Computed values

With GGA-PBEsol, we obtain for Li2PbF6 (P-31m) an effective mass of electrons of 0.84 m₀.
With HSE, we obtain for K2Ag2ThS4 (C2/m) an effective mass of electrons of 0.59 m₀.
Calculations on Cd2AlIn3O8 (R-3m) with GGA-PBEsol yield an effective mass of electrons of 0.19 m₀.
With r²SCAN, we obtain for ordered Cd0.4Hg0.2Zn0.4S (R3m) an effective mass of electrons of 0.14 m₀.
With r²SCAN, we obtain for Tl2ZrCl4IBr (Cm) (remark: doubtful: two programs disagree under PBEsol) an effective mass of electrons of 1.87 m₀.
With r²SCAN+SOC, we obtain for PbZn3TeS3 (Pm) an effective mass of electrons of 0.41 m₀.
Calculations on ordered In0.2Al0.8P (I-4m2) with EV93 yield an effective mass of electrons of 0.42 m₀.
With OFR2, we obtain for AuAsO2 (P21/m) an effective mass of electrons of 0.53 m₀.
With rMGGAC, we obtain for Li2BeSnS4 (I-4) (remark: doubtful) an effective mass of electrons of 0.61 m₀.
With mBJ, we obtain for GaAsO4 (I-4) an effective mass of electrons of 0.71 m₀.
With GGA-PBEsol, we obtain for SrPtSO6 (P312) (remark: doubtful) an effective mass of electrons of 3.34 m₀.
Calculations on La2SSeH2 (P-3m1) with GGA-PBEsol yield an effective mass of electrons of 0.37 m₀.